Calculated properties

According to vdW-DF2, Mg2LaZn2 (I4/mmm) (-1% biaxial strain in the (110) plane) has a computed band gap of 0.00 eV.
At the RS-DDH level, tausonite (SrTiO3) (+2.25% shear deformation between [110] and [001]) shows a computed band gap of 3.41 eV. In the lab, unstrained SrTiO3 (Pm-3m) shows a band gap of 3.2 eV (bulk).
According to r²SCAN, Ca1 Cl2 (No. 225) has a computed band gap of 5.39 eV. In experiments on Ca1 Cl2 (Pnnm), the band gap is 10.5 eV (single crystal, XPS and quantum yield).
According to HSE, C2 Li1 Se2 (No. 12) has a computed band gap of 1.24 eV.
At the AM05 level, C1 N1 Ta4 (No. 119) shows a computed band gap of 0.00 eV.
At the r2SCAN+rVV10 level, Ni1 Rh3 (No. 187) (remark: not the ground state; doubtful) shows a computed band gap of 0.00 eV.
At the HSE level, HgGa7 (Fm-3m) shows a computed band gap of 0.00 eV.
At the HSE12s level, C1 Ge2 Si3 (No. 119) shows a computed band gap of 0.00 eV.
At the HSE12s level, Ti1 W3 (No. 223) shows a computed band gap of 0.00 eV.
At the r2SCANh level, Cl2 Cs1 (No. 139) (-1.5% [100] uniaxial strain) shows a computed band gap of 3.28 eV.
According to HSE, F6 K1 Ta1 (No. 148) (same cell size and shape as TlTaF6) has a computed band gap of 8.66 eV.
At the HSE level, As1 Ga2 In1 Sb2 (No. 119) shows a computed band gap of 0.40 eV.
At the HISS level, ordered Al0.75In0.25P0.25As0.25Sb0.5 (No. 38) shows a computed band gap of 1.43 eV.
At the HSE level, ZrAuIn (F-43m) shows a computed band gap of 0.70 eV.
According to GGA-PBEsol, La1 Ru4 Y1 (No. 216) has a computed band gap of 0.00 eV.
At the SOGGA level, Mg3Zn3GeO8 (C2/m) shows a computed band gap of 1.97 eV.
According to HSE, Ba6 Cd2 In3 Na1 (No. 71) has a computed band gap of 0.00 eV.
According to HSE, Al3 Ca1 Ge1 (No. 8) has a computed band gap of 0.00 eV.
At the sX-LDA level, ordered In0.4Ga0.4Al0.2As (No. 119) shows a computed band gap of 0.77 eV.
At the HISS level, Cu3 Ge1 La4 (No. 25) ((001) in-plane biaxial strain of +1.6%) shows a computed band gap of 0.00 eV.
According to M06, Ba2SrAs2 (P-3m1) (-1.5% biaxial strain in the (0001) plane) has a computed band gap of 1.78 eV.
According to DFT-LDA, SnGe3 (Cmcm) has a computed band gap of 0.00 eV.
At the r2SCAN0 level, Cu1 Na2 O2 Rb1 (No. 58) shows a computed band gap of 4.22 eV.
At the r2SCAN+D3(BJ) level, Al4 Sc1 Y1 (No. 216) shows a computed band gap of 0.00 eV.